With r2SCAN, we obtain for TiMo2Sb (P42/mmc) a density of 9.051 g/cm³, a mean distance to the nearest neighbour of 2.610 Å, a lattice constant a of 5.122 Å, a lattice constant c of 5.056 Å and a mean distance from the Mo site to its 14 nearest neighbours of 2.961 Å.

Calculations on zirconium monotelluride (P4/nmm) (-2.4% biaxial strain parallel to (001)) with rVV10 (remark: doubtful) yield an energy relative to the unstrained cell of 18.40 meV/atom.